* scandium indium zinc selenide (ScInZnSe<sub>3</sub>) (Cmcm), (110) surface plane, film thickness 7.5 Å: r2SCAN meta-GGA valence band maximum below the vacuum level 5.53 eV
* MnNiSn (F-43m), (110) surface, 6.1 Å film: HSE06 hybrid DFT E<sub>vac</sub> − E<sub>F</sub> 4.22 eV
* magnesium cadmium zinc sulfide (Mg<sub>6</sub>CdZnS<sub>8</sub>) (P4/mmm), Bi incorporated on the S sublattice (BiS) (next to 6 Mg), sublattice concentration 1/16: r2SCAN+D3(BJ) energy of substitution 5.30 eV
* palladium platinum tin sulfide (PdPtSn<sub>2</sub>S<sub>8</sub>) (P-1): DFT-LDA (remark: doubtful: the gap is so narrow that the bands may be inverted) electron band mass 0.56 m_0
* Ir2Si (Fm-3m): HSE06 hybrid DFT (remark: doubtful: it includes the strain energy of another functional's geometry) formation energy from the elements -0.59 eV per atom
* lead iron niobium oxide (Pb<sub>2</sub>FeNbO<sub>6</sub>) (I4/mmm), Sn incorporated on the Pb sublattice (SnPb), sublattice concentration 1/6: DFT (PBEsol) (remark: not the ground state) average DOS within approximately ±0.4 eV of the Fermi level 0.194 states/eV per atom, spin polarization ratio near the Fermi energy 1.37 %, net μ<sub>spin</sub> per cell 14.52 Bohr magnetons, highest spin magnetic moment among all atomic sites 3.827 Bohr magnetons
* Hf-Co-Pt compound Hf<sub>5</sub>Co<sub>2</sub>Pt (Fmmm), Ir incorporated on the Co sublattice (IrCo), sublattice concentration 1/8: r2SCAN+rVV10 average DOS within approximately ±0.4 eV of the Fermi level 0.961 states/eV per atom
* Cs<sub>2</sub>Ga<sub>2</sub>As<sub>2</sub>O (C2/m), (110) surface plane, film thickness 7.6 Å: DFT-LDA calculated smallest valence-to-conduction band gap at the same k-point 1.181 eV
* hafnium titanium tin sulfide (Hf<sub>2</sub>Ti<sub>2</sub>SnS<sub>10</sub>) (C2/m), two-dimensional crystal, number of layers: 1: r2SCAN+D3(BJ) formation energy from the elements -1.40 eV per atom
* In<sub>4</sub>Ga<sub>3</sub>PAs<sub>6</sub> (P1), neutral Ga monovacancy (VGa) (site 3 of 3), 28-site supercell: r2SCAN meta-GGA calculated widest band gap in the vicinity of the Fermi level 0.492 eV, calculated E<sub>LUMO</sub> − E<sub>HOMO</sub> 0.000 eV
* zirconium hafnium oxide (Zr<sub>3</sub>HfO<sub>8</sub>) (Pmm2), N incorporated on the O sublattice (NO) (site 1 of 6), 12.5% N doping: r2SCAN meta-GGA calculated widest band gap in the vicinity of the Fermi level 1.627 eV, calculated E<sub>LUMO</sub> − E<sub>HOMO</sub> 1.627 eV
* Sr2ScO3Cl (P4/nmm), (100) surface, 10.2 Å film: HSE06 hybrid DFT calculated energy band gap 3.87 eV
* Ir-Ni compound Ir<sub>3</sub>Ni, film, in (100) orientation,, thickness t ≈ 8 Å: DFT (PBEsol) E<sub>vac</sub> − E<sub>F</sub> 5.53 eV
* Ir-Rh-Pd compound IrRhPd (P-3m1), (10-10) surface plane, film thickness 9.4 Å: r2SCAN meta-GGA E<sub>vac</sub> − E<sub>F</sub> 5.07 eV
* rhodium indium phosphide (Rh<sub>2</sub>InP) (Pmmn), (100) surface plane, film thickness 7.1 Å: r2SCAN meta-GGA E<sub>vac</sub> − E<sub>F</sub> 4.66 eV
* CaGa<sub>2</sub>AsPO<sub>7</sub> (R3): DFT (PBEsol) formation energy from the elements -1.99 eV per atom
* Ti-Mo compound TiMo<sub>2</sub> (P-3m1), (0001) surface plane, film thickness 8.3 Å: HSE06 hybrid DFT E<sub>vac</sub> − E<sub>F</sub> 3.68 eV
* InGaPSb (I2<sub>1</sub>2<sub>1</sub>2<sub>1</sub>), neutral P monovacancy (VP), 32-site supercell: r2SCAN meta-GGA average outward relaxation of the first-neighbor shell around the defect -0.154 angstrom, largest displacement magnitude among host-lattice atoms 0.422 angstrom
* Ir-Co compound IrCo, film, in (010) orientation,, ~8 Å thick ({0001} of the parent hexagonal lattice), outermost Co replaced by Ru: DFT (PBEsol) E<sub>vac</sub> − E<sub>F</sub> 5.44 eV
* BaCo2Ga9 (P6/mmm), neutral N interstitial, 24-atom cell, from the pure elements: DFT (PBEsol) defect formation energy 0.61 eV
* La4PoTe3 (Pm-3m), neutral La vacancy (next to 6 Te), 32-atom cell: DFT-LDA average DOS within approximately ±0.4 eV of the Fermi level 0.551 states/eV per atom
* BaSrMgZnN (Pmmm): r2SCAN meta-GGA formation energy from the elements -0.34 eV per atom
* Ti-W compound Ti<sub>3</sub>W<sub>4</sub> (Fmm2), (100) surface plane, film thickness 7.9 Å: r2SCAN+rVV10 E<sub>vac</sub> − E<sub>F</sub> 3.90 eV
* CaFePC (P4/nmm): r2SCAN+rVV10 volume per atom 14.5 Å^3/atom